Computed values

According to GGA-PBEsol, Y$_{2}$CoNi$_{4}$Si$_{3}$ [P-4m2] (-1% uniaxial strain along [100]) has a magnetic moment per atom of 0.2 μB per atom.
According to WC, CoPtAl2 [P21] has a magnetic moment per atom of 0.1 μB per atom.
According to PBEsol+SOC, Ta2Mn3Ge [R-3m] (spins parallel) has a magnetic moment per atom of 0.5 μB per atom.
According to r²SCAN, K$_{2}$CuC$_{2}$O$_{6}$ [Fdd2] (at 3 GPa) has a magnetic moment per atom of 0.1 μB per atom.
At the r²SCAN level, CrInAl$_{2}$ [I4/mmm] shows a magnetic moment per atom of 0.0 μB per atom.
At the AM05 level, ZrTa$_{2}$Fe$_{3}$ [P4/mmm] (+2.4% biaxial strain in the (001) plane) shows a magnetic moment per atom of 0.3 μB per atom.
At the DFT-LDA level, HfVSi$_{4}$C$_{6}$ [Cm] shows a magnetic moment per atom of 0.1 μB per atom.
At the GGA-PBEsol level, MnNi5Ga4 [P4/mmm] (at 20 GPa) shows a magnetic moment per atom of 0.4 μB per atom.